Simulation summary

Compound & Symmetry & System & Functional & Remark & Result \\
\hline
Ru in place of one Si atom 0.3 Å below the Si-terminated C49-TiSi2(021) surface & - & axes a < c < b & r2SCAN+rVV10 on rescaled rev-vdW-DF2 geometries & the same calculation in rev-vdW-DF2 missed its lab check on pure metals; the real surface would probably be partly covered by its own adatoms & substitution energy of Ru for Si relative to bulk Ru and bulk Si 0.72 eV; segregation energy relative to the equivalent site 5.1 Å below the surface (negative if this site is favored) -0.11 eV \\
α-cristobalite SiO$_{2}$(101) surface with 4.9 single silanol groups per nm² & - & band of the Si-O stretch of OH bonded to Si (mixed with the bend of OH bonded to Si; motion of the slab's own bonds; the higher in wavenumber of 2 such; 2 modes per cell) at the reacting site after the step O-Ru(C5H5)* + H2O + H2O → O-Ru(OH)* + CpH + H2O (earlier: RuCp2 binds at O-H and loses Cp as CpH), 1.6 nm² cell & rev-vdW-DF2 & such values missed their lab check in r2SCAN+rVV10; the product may have lower forms & intensity-weighted centroid of the harmonic frequencies 921 cm⁻¹ \\
HCOO adsorbed on Ir(111) already carrying 2.9 CH$_{2}$CHCH$_{2}$ adsorbates per square nanometre & - & 1.03 nm² cell & rev-vdW-DF2 & - & net Bader charge of the adsorbate -0.55 e; adsorption-induced work function change -0.06 eV; highest harmonic vibrational frequency of the adsorbate 2930 cm⁻¹ \\
reaction cyclo[CH(SiH)CHCHCHCH]* → cyclo[CH(Si)CHCHCHCH]* + H* on Si-terminated Mo$_{5}$Si$_{3}$(110) & - & - & RPBE//rev-vdW-DF2 & - & reaction barrier measured from the adsorbed reactant 0.80 eV \\
the reaction SiH3Cl* → SiH2Cl* + H* on Si-terminated Mo3Si(110) precovered with 3.0 CO per nm² & - & 1.35 nm² cell & RPBE//rev-vdW-DF2 & the top lies below the separated reactants or products & reaction barrier measured from the adsorbed reactant 0.17 eV; reverse activation energy relative to the separately adsorbed products -0.08 eV; E$_{TS}$ relative to the gas-phase reactant -0.61 eV; ΔE$_{TS}$ relative to the clean surface (gas-phase reference for both) 0.12 eV \\
amorphous In-Ga oxide (In:Ga = 1:1) & - & In atom (with a share of the trapped electrons; neighbours O at 2.12, 2.15, 2.21 and 2.33 Å; nearest metal Ga at 2.63 Å; 1.85 Å from the defect) at an O vacancy (charge 0; the missing O was bonded to 1 In and 2 Ga; nearest metals Ga at 1.4 Å, In at 1.9 Å, Ga at 2.2 Å, In at 3.6 Å and Ga at 3.7 Å) & DFT-r2SCAN & not checked against measurements; a learned potential made the glass; with the core hole its sign may differ & initial-state In 1s core-level shift (CLS) from the mean In binding energy in the defect-free film 0.01 eV; initial-state contribution to the In 1s binding energy shift, referenced to the same atom with no defect present 0.43 eV \\
beta-gallium oxide & - & (Cl$_{O}$–Zn$_{Ga}$) defect complex, in its lowest form at each charge & DFT-HSE06 & not checked against measurements & defect relaxation volume for q = 0 11.0 Å^3; slope of the defect formation energy versus biaxial strain in the (001) plane (tensile positive) for charge state 0 -150 meV/%; slope of defect formation energy vs. axial tensile strain, uniaxial stress in the [100] direction, q = 0 -17 meV/% \\
BN & F-43m & C on B's site next to Si on B's site, charge +1, spin 1/2, about Cs symmetry & PBEsol on HSE06 geometries & this charge is never the stable one & total spin population on the B atoms 0.21 electrons; total spin population on the C atoms 0.52 electrons; total spin population on the N atoms 0.26 electrons; total spin population on the Si atoms 0.01 electrons \\
gas-phase dissociation TaCl4(Me-amd) → TaCl3(Me-amd) + Cl & - & Me-amd: N,N'-dimethylacetamidinato & PBE0-D3(BJ)//ωB97X-D3(BJ) & not checked against measurements & BDE(0 K) 3.89 eV \\
amorphous In-Ga-Zn oxide (In:Ga:Zn = 3:1:1) & - & O atom (bonded to 2 In and 2 Zn; 3.33 Å from the defect) at interstitial H (charge -1; as H on metal; nearest metals Zn at 1.6 Å, In at 1.9 Å, In at 2.3 Å, Zn at 3.0 Å and Zn at 3.5 Å) & DFT-r2SCAN & not checked against measurements; a learned potential made the glass; usually not the lowest form at this charge; without the cell's charged background, about 0.2 eV higher per unit of positive charge; with the core hole its sign may differ & initial-state O 1s core-level shift (CLS) from the mean O binding energy in the defect-free film -0.12 eV; initial-state contribution to the O 1s binding energy shift, referenced to the same atom with no defect present -0.10 eV \\
α-tin monoxide & - & (F$_{O}$–N$_{O}$) defect complex, charge 0, C2 symmetry & HSE06 at r2SCAN's lattice & - & mean bond length d_N–Sn from the defect N to its 4 nearest Sn atoms (72-atom host supercell, 1×1×1 k-mesh) 2.178 angstrom; mean bond length d_F–Sn from the defect F to its 2 nearest Sn atoms (72-atom host supercell, 1×1×1 k-mesh) 2.300 angstrom \\
Ta_2/TiO$_{2}$(110) (rutile, clean surface) & - & lowest form found, unreacted with the surface & rev-vdW-DF2 & the same calculation in r2SCAN+rVV10 missed its lab check; rests on an intact structure that is metastable against reacting with the surface; depends on the slab's thickness & E$_{f}$/atom, referenced to the bulk metal 1.77 eV; cluster binding energy per atom with respect to atoms in vacuum (> 0 if bound) 6.49 eV \\
a-In–Ga–Zn–O with cation ratio In:Ga:Zn = 1:3:2 & - & Ga atom (bonded to 5 O at 1.88 to 2.01 Å), defect-free, quenched sample 8 & HSE06 on r2SCAN geometries & such values missed their lab check; a learned potential made the glass & ⁷¹Ga quadrupolar coupling constant C_Q 24.8 MHz \\
in-plane diffusion of the H interstitial within the (11-22) twin boundary in WC-type TaN & - & - & RPBE & not checked against measurements & migration activation energy E$_{a}$,m parallel to [1-100] 2.26 eV; migration activation energy E$_{a}$,m parallel to [11-2-3] 0.35 eV; minimum migration barrier over directions, relative to the bulk value -1.54 eV; migration barrier in the easiest direction minus the bulk's, plus the segregation energy -2.98 eV \\
wurtzite GaN alloyed with Ca and Nb at 8.33% and 4.17% of the cation sites, respectively & - & stress-free, one quasi-random Ga42Ca4Nb2N48 cell & HSE06 on r2SCAN+rVV10 geometries & this method missed its lab check & theoretical bandgap energy (counting any defect levels) 2.8 eV \\
4H-silicon carbide & - & pair made of substitutional vanadium on the silicon site and a native carbon interstitial, 4H polytype, charge +2, spin 1/2, on the quasi-cubic site of Si, about Cs symmetry, nucleus: C with 3 Si at 1.86 to 1.91 Å and 1 V at 1.89 Å, 1.89 Å from the atom with the most spin, mean of 2 alike & DD-PBE0 on HSE06 geometries & - & isotropic HFCC for ¹³C -3.90 MHz; b(¹³C) (where A∥ = a + 2b) 4.79 MHz; N↑ − N↓ in the atom's Voronoi cell 0.032 electrons \\